First-principles data

| compound | space group | case | functional | remark | result |
|---|---|---|---|---|---|
| stack of HfO2 on In-terminated InP(001) | - | interface 1, the upper cation-terminated (001) face of InP against HfO2 | TASK | one small model of the interface; the same calculation in HSE06 missed its lab check | energy by which the VBM of amorphous HfO2 lies below the VBM of InP 1.35 eV; E_CBM(a-HfO2) − E_CBM(InP) 2.19 eV |
| Si(001)-(2×1):H with a single Ge atom directly beneath the reaction site | - | reaction H* + H* → H2(g) (recombinative desorption) at neighbouring atoms of two dimers in one row (Si-H and Si-H), 2.36 nm² supercell | RPBE//r2SCAN+rVV10 | not checked against measurements | energy of reaction to the separated products 2.10 eV; ΔEr to the adsorbed product state, prior to desorption 2.12 eV; product desorption energy -0.02 eV |
| O at the Σ9 (221)[1-10] symmetric tilt boundary in body-centred cubic Mo | - | segregant areal density 1.12 nm^-2 | RPBE | the same calculation in r2SCAN missed its lab check | segregation energy at the most favorable segregation site, referenced to the lowest-energy bulk Mo site (negative means segregation is favorable) -2.60 eV |
| clean Cu(111) | - | reaction C6H13S* + H2O → HexSH + OH* at a full inhibitor layer of hexanethiol (bound by HexSH → C6H13S* + ½ H2; 6.1 per nm²), surface cell area 1.48 nm², p = 10 Pa | transition-state theory on r2SCAN+rVV10 | this method missed its lab check on layers' densities and losses; a higher saddle may lie on the way | log10 of the net rate per site in s⁻¹ at 150 °C, for this reaction in the absence of competing ones -13.5; log10 of the net rate per site in s⁻¹ at 250 °C, for this reaction in the absence of competing ones -10.6; log10 of the net rate per site in s⁻¹ at 350 °C, for this reaction in the absence of competing ones -8.8; log10 of the net rate per site in s⁻¹ at 450 °C, for this reaction in the absence of competing ones -7.4 |
| the gas-phase reaction Cu(dmp) → Cu + dmp | - | dmp: 3-dimethylaminopropyl | PBE0-D3(BJ) | - | d(Cu-C) to the leaving ligand in the reactant 1.921 Å; d(Cu-N) to the leaving ligand in the reactant 2.207 Å; total Wiberg-Mayer bond order to the leaving ligand 0.90; q_Bader(leaving ligand) in the reactant -0.30 e; electronic dissociation energy to unrelaxed fragments 274 kJ/mol |
| clean W(110) | - | reaction OctSH → C8H17S* + H* (by S-H scission; OctSH = 1-octanethiol), surface cell area 1.48 nm² | optB88-vdW//r2SCAN+rVV10 | not checked against measurements | ΔE, separated reactants → adsorbed products -3.72 eV |
| L12 ScPd3 | #221 | - | LAK | not checked against measurements | ρ₀λ product (constant mean free path approximation) 13.6 ×10⁻¹⁶ Ω m² |
| gaseous GeF2Br2 | - | name: dibromodifluorogermane | ωB97M-V without VV10//ωB97X-D3(BJ) | - | dipole moment 1.72 D |
| Si(001)-2×1 with all other surface sites capped by H | - | band of the bend of SiH bonded to Ge and two Si (2 modes per cell) at the reacting site after the step SiH4(g) → SiH3* + H* (at the two atoms of one dimer (bare Si and bare Ge)), 2.4 nm² surface cell | rev-vdW-DF2 | the product may have lower forms | intensity-weighted average harmonic wavenumber 594 cm⁻¹ |
| α-Al2O3(0001), hydroxylated, 15.3 bridging OH groups/nm² | - | reaction O-H* + (O)2Hf(NEtMe)2* → (O)3Hf(NEtMe)* + HNEtMe (later ligand exchange; following O-H* + Hf(NEtMe)4 → O-Hf(NEtMe)3* + HNEtMe and then O-H* + O-Hf(NEtMe)3* → (O)2Hf(NEtMe)2* + HNEtMe; the grafted Hf is bonded to two O and one OH of the surface), 1.37 nm² supercell | r2SCAN+rVV10 | - | ZPVE correction to the activation barrier -0.08 eV; ΔZPE of reaction (to separated products) 0.02 eV |
| the aqueous reaction H3PO4 + SiCl(SiH3)3 → HCl + Si(SiH3)3(OP(O)(OH)2) | - | undissociated molecules at 1 mol/L in pure water, no explicit solvent | DLPNO-CCSD(T)/CBS//B3LYP-D4 plus ωB97M-V/SMD solvation | checked against only a few measurements | Gibbs free energy of reaction at 25 °C 22.7 kJ/mol |
| zirconium diboride (ZrB2) | #191 | Al replacing B (AlB) | r2SCAN | not checked against measurements; may not be converged with the cell's size | dissolution energy of Al with elemental bulk Al and B as reference states 3.36 eV |
| reaction Mo(C6H6)2* → Mo(cyclo[CCHCHCHCHCH])(C6H6)* + H* on Si-terminated Mo3Si(110) | - | - | harmonic transition-state theory on r2SCAN+rVV10//rev-vdW-DF2 | the same calculation in rev-vdW-DF2 missed its lab check on barriers; the barrier may be too low, as DFT didn't follow the whole path | log10 of the forward rate coefficient in s⁻¹ at 200 °C 6.1; log10 of the forward rate coefficient in s⁻¹ at 300 °C 7.2; log10 of the forward rate coefficient in s⁻¹ at 400 °C 7.9; log10 of the reverse rate constant in s⁻¹ at 300 °C, per site at unit coverages -5.4; log10 of the reactive sticking probability at 300 °C -0.3 |
| SiCl3⁺ + SiH3O + 2e⁻ channel in electron ionization of gas-phase SiCl3(OSiH3) | - | - | B2GP-PLYP-D3(BJ)//ωB97X-D3(BJ) | not checked against measurements | thermochemical reaction threshold ΔE(0 K) 13.65 eV |
| gas-phase dissociative ionization e⁻ + HfCl(OMe) → HfCl + OCH3⁺ (rearranged) + 2 e⁻ | - | - | ωB97M-V//ωB97X-D3(BJ) | not checked against measurements; the spin-orbit correction may lower a closed shell slightly too much | thermochemical reaction threshold ΔE(0 K) 12.49 eV |
| Al2Ti | #65 | interstitial Al (Al_i), cell chosen so that a < b | PBEsol + transition-state theory with r2SCAN vibrations | the same calculation in r2SCAN missed its lab check on diffusion in compounds; the barrier is too low for transition-state theory | log10 of the defect diffusion coefficient along the c axis in cm²/s at 300 °C -3.1 |
| clean Si(001)-(2×1) under −1.5% biaxial strain | - | reaction Bi (adatom) + Si (top layer) → Bi (top layer) + Si (adatom) (incorporation of an adatom), 2.29 nm² supercell | RPBE//r2SCAN+rVV10 | not checked against measurements | incorporation energy (negative if favourable) 0.04 eV |
| the gas-phase oxidative addition Ir(CH2CHCH2)(CO)2 + HCl → IrH(CH2CHCH2)Cl(CO)2 | - | - | PBE0-D3(BJ)//ωB97X-D3(BJ) | the same calculation in ωB97M-V missed its lab check on transition metals' reaction enthalpies; the path may end in a higher isomer of the product | ΔH of reaction at 298 K -73.9 kJ/mol |
| amorphous indium gallium zinc oxide with an atomic ratio of In:Ga:Zn = 1:4:1 | - | In atom (bonded to 6 O; 3.34 Å from the defect) at interstitial H (charge +1; as a hydroxyl; nearest metals In at 2.5 Å, In at 2.7 Å, Ga at 3.0 Å, In at 3.2 Å and In at 3.3 Å) | HSE06 on r2SCAN geometries | such values missed their lab check, which had only other elements; a learned potential made the glass; the sign means little, as η is near 1 | C_Q (e²qQ/h) of ¹¹⁵In -146 MHz |
| trivalent silicon defect bonded to three carbon atoms near the interface of SiO2 on the polar faces of 4H-SiC | - | 0.8 Å into the 4H-SiC from interface 1, the Si face, (0001), of 4H-SiC against SiO2, total charge 0, reaction: Si-H → bare Si + H in a nearby bond | r2SCAN | one path at one site in one model; the bonds that change differ from those named; a lower spin state wasn't relaxed; the same calculation in HSE06 missed its lab check | backward barrier 1.88 eV |
| N out-diffusion at the Pt(111) surface | - | subsurface (up to 2.15 Å deep) → surface, most stable site of each, for the weakest-bound N at 4.2 atoms/nm² (2/cell), others still adsorbed | RPBE on rescaled rev-vdW-DF2 geometries | not checked against measurements | ZPE-uncorrected overall barrier 0.20 eV |
| beta-silicon nitride | #176 | H at an interstitial site (H_i), total spin moment of 0 μB in the +1 charge state and 1 μB in the 0 charge state, with a metastable structure in the 0 charge state | HISS | one charge is never the lowest (negative U); this method missed its lab check | charge-state transition level (1+/0) referenced to the VBM 5.92 eV; charge-state transition level (1+/0) under the CBM 0.70 eV |
| reaction Ru(chd)* → Ru* + chd* on Al-terminated RuAl(100) precovered with 9.3 Al per nm² | - | 1.07 nm² cell, chd: 1,3-cyclohexadiene | optB88-vdW//rev-vdW-DF2 | the same calculation in rev-vdW-DF2 missed its lab check on clean surfaces' barriers; only an estimate, as no saddle converged | forward barrier Ea,fwd, referenced to the adsorbed reactant 1.84 eV; ETS − E(separately adsorbed products) 1.13 eV |
| alpha-quartz SiO2 | P3221 | C on Si's site next to a vacancy of Si, charge -4, C1 symmetry, atom: the defect's C, with 3 O as neighbours | r2SCAN | the structure may be metastable in r2SCAN | maximum eigenvalue of the atom's 3×3 on-site Hessian block (all other atoms frozen) 94.9 eV/Å²; self-force constant along the middle principal axis with the rest of the lattice frozen 50.5 eV/Å²; minimum principal value of the onsite force-constant tensor Φii (all other atoms clamped) 17.6 eV/Å² |